First-principles data

[r2SCAN+rVV10] In dangling bond on an In atom backed by two As and two O, near the interface of Al2O3 with In-terminated InAs(001), 1.0 Å into the InAs from interface 1, the upper cation-terminated (001) face of InAs against Al2O3, total charge 0, reaction: In• + HF → In-F + H (remark: one path at one site in one model; the released atom ends up bonded, not free; an end point may not be fully relaxed; may include a change elsewhere in the stack; a carrier stays in the bands, so the reacting atoms have another charge; not checked against measurements): reverse activation energy = 0.33 eV
[RPBE//r2SCAN+rVV10] Si(110), with one F on each top Si atom, etch step (*Si)(*SiF)2SiF + F2(g) → (*Si)(*SiF)SiF2 + *SiF2 (F2 breaking the Si-Si chain bond), 1.25 nm² cell (remark: r2SCAN+rVV10 missed its lab check on barriers; a lower path may exist; for an etchant aimed at that atom, though a free one may go elsewhere; the molecule's second half may instead land elsewhere or escape): reverse activation energy = 5.87 eV
[RPBE] Si dangling bond (Si₂O back-bonds) near the interface of SiO2 with Si0.75Ge0.25(001) strained to the Si lattice, 0.7 Å into the Si0.75Ge0.25 from interface 2, total charge 0, reaction: Si• + H2O → Si-OH + H (remark: one path at one site in one model; the bonds that change differ from those named; the released atom ends up bonded, not free; only one step of a longer route, starting from an intermediate; not checked against measurements): reverse activation energy = 0.90 eV
[HISS] O vacancy near the interface between amorphous Al2O3 and monolayer MoS2, Al2O3 on top, 6.2 Å into the amorphous Al2O3 from interface 1, total charge 0, reaction: the O vacancy + H2 → 2 H on its cations (remark: one path at one site in one model; may include a change elsewhere in the stack; more than one step, with one saddle converged; not checked against measurements): reverse activation energy = 3.20 eV
[RPBE//r2SCAN+rVV10] bare GaP(110), etch step *GaCl + HCl(g) → *GaCl-Cl + H (on 1 P), where Cl is shared with Ga (HCl splitting its H-Cl bond; once the site has reacted with 1 HCl), 1.25 nm² cell (remark: not checked against measurements; a higher saddle may lie on the way; the saddle covers only a later part of the step; the saddle covers only part of the step): reverse activation energy = 0.09 eV
[rev-vdW-DF2//r2SCAN+rVV10] Si0.5Ge0.5(100)-(2×1), with one H on each dimer atom, etch step (*Si)GeH3 + *Ge-H → *Si + *Ge + GeH4(g) (GeH4 leaving, with a neighbour's H; once the site has reacted with 2 H2), at the Ge that starts bonded to H at 1.53, H at 1.53, H at 1.54 and Si at 2.40 Å, whose 2.40 Å bond breaks, 1.22 nm² cell (remark: r2SCAN+rVV10 missed its lab check on barriers; may include the relief of strain in an etched pit; one random arrangement of the alloy): activation energy of the reverse reaction starting from the adsorbed products = 0.75 eV
[RPBE//r2SCAN+rVV10] α-cristobalite SiO2(101) with 4.9 single silanols per nm², reaction O-H* + Ti(NEtMe)4 → O-Ti(NEtMe)3* + HNEtMe (first ligand exchange), 1.63 nm² cell (remark: r2SCAN+rVV10 missed its lab check on barriers; a higher saddle may lie on the way; the saddle covers only a later part of the step; the saddle covers only part of the step): reverse barrier height measured from the adsorbed product state = 0.08 eV
[DFT-HSE06] a Ge dangling bond (backed by three Ge) near the interface of Al2O3 on Ge(001), 0.7 Å into the Ge from interface 1, the upper (001) face of Ge against Al2O3, total charge 0, reaction: among the atoms of Ge• + HCl, a step that breaks Ge-Ge, O-H and O-Al and forms Ge-H and Ge-Cl (remark: one path at one site in one model; a more direct path may be much lower; not checked against measurements): reverse activation energy = 0.56 eV